Computed values

formula	symmetry	system	functional	remark	result
trigonal VWTaC₃	P3m1, no. 156	-	r²SCAN+SOC	-	V/N 10.2 A^3/atom
rhombohedral Ru₂Te₃	R-3, no. 148	-	DFT-HSE06	-	theoretical band gap 0.00 eV
monoclinic WV₃SeTe₇	Cm, no. 8	neutral interstitial O (Oᵢ), relative to the pure elements, supercell of 36 atoms	rVV10	doubtful: it relaxed to a cell whose proportions differ from the given one's by over 8%	E_form -1.87 eV
orthorhombic ZrMo₂VS₈	Pmm2, no. 25	As substitutional on S (As_S) (next to 2 Mo and 1 V), 1 out of 16	r²SCAN+rVV10+SOC	-	density of states within about 0.4 eV of the Fermi energy 0.553 states/eV per atom
monoclinic AgS₂	Cc, no. 9	neutral S monovacancy (V_S) (site 4 of 4), 36 atoms per supercell	DFT-PBEsol	-	theoretical width of the largest electronic gap close to EF 1.159 eV; theoretical electronic gap between occupied and empty levels 1.159 eV
cubic Sr₄CaB₃N₆	Im-3m, no. 229	P substitutional on N (P_N), 1 out of 12	DFT-r2SCAN	-	mean dopant–nearest-neighbour distance 1.745 Å; change in cell volume per atom 4.884 %
tetragonal SrCaO₂	P4/mmm, no. 123	(110) surface plane, 22.3 Å thin film	DFT-r2SCAN	-	E_vac − E_VBM 3.78 eV
orthorhombic VAlF₅	Immm, no. 71	(001) surface plane, 11.3 Å thin film	PBEsol+U	-	theoretical band gap 2.58 eV
tetragonal U₂Pt₂In	P4₂/mnm, no. 136	(100) surface plane, 11.1 Å thin film	DFT (LDA)	doubtful: the cells may differ in a second way, such as a distortion that only some of them made, so their differences needn't come from the stated change	work function Φ 3.55 eV
orthorhombic TiV₅	Cmmm, no. 65	(100) surface plane, 4.3 Å thin film	r²SCAN+D3(BJ)	-	work function Φ 4.42 eV
trigonal SrYPt₂P₂	P-3m1, no. 164	neutral Y monovacancy (V_Y), relative to the pure elements, supercell of 24 atoms	DFT-HSE06	doubtful: it includes the strain energy of another functional's geometry	E_form 5.93 eV
orthorhombic Cd₂OS	Cmc2₁, no. 36	neutral S monovacancy (V_S), 32 atoms per supercell	DFT-PBEsol	-	density of states within about 0.4 eV of the Fermi energy 0.012 states/eV per atom
orthorhombic Ru₃CuAl₆	Amm2, no. 38	-	TM	doubtful: it includes the strain energy of another functional's geometry	formation energy from the elements -0.54 eV per atom
tetragonal AgBiF₄	P4/mmm, no. 123	(101) surface plane, 6.5 Å thin film	DFT-PBEsol	-	E_vac − E_VBM 6.16 eV
cubic strontium titanate	Pm-3m, no. 221	C substitutional on O (C_O), 1 out of 24	BEEF-vdW	-	total magnetic moment per cell 2 Bohr magnetons; largest local magnetic moment (spin contribution) 0.688 Bohr magnetons
monoclinic La₂YIn₃Te₆	C2/m, no. 12	(010) surface plane, 6.7 Å thin film	DFT (LDA)	doubtful: it includes the strain energy of another functional's geometry	surface energy σ 0.67 J m-2